Compound	Space group	Case	Method	Lowest two-atom swap energy from a machine-learned potential (MLIP-relaxed cells, no DFT relaxation) [eV]	MLIP energy of the most stable alternative ordering relative to the crystal (smallest cells, or any cell if clearly below the crystal, relaxed with the MLIP but not DFT) [meV/atom]
LiSr2TcO6	I4/m, No. 87	pair: Li Sr	a learned potential	3.52	80
Fe2Co3Al	P-3m1, No. 164	pair: Al Fe	a learned potential	0.15	-7
Fe3NiAl4	P4/mmm, No. 123	pair: Fe Ni	a learned potential	-0.14	-12
MgHfB4	P6/mmm, No. 191	pair: Hf Mg	a learned potential	0.03	-32
TaPd2Cu	I4/mmm, No. 139	pair: Cu Pd	a learned potential	0.45	64
GaTeI	P3m1, No. 156	pair: I Te	a learned potential	1.96	311